First-principles data

We ran r2SCAN+rVV10 on Cs₂RbAs₂Cl₉ in P-3m1 and found that its rigidity modulus is 10 GPa and its Young's modulus is 26 GPa.

When an interstitial Mg atom in stannite Cu₂HgSnS₄ is calculated with a hydrogen-like model (on r2SCAN's band mass) (remark: a hydrogen-like estimate), the donor ionization energy is 0.00 eV and the energy separation between the deepest defect level and the nearest band edge is 0.01 eV.

We ran r2SCAN+rVV10 on CaZrV₂O₈ in I-4m2 and found that its mean atomic volume is 12.5 Å3/atom.

We ran HSE06 with spin-orbit coupling on Cu₂ZnGeTe₃S in Cm and found that its ΔE_valley (VBM, HSE06) is 0.000 meV and its offset of the smallest direct gap above the band gap from the HSE06 hybrid functional with spin-orbit interaction is 0.21 eV.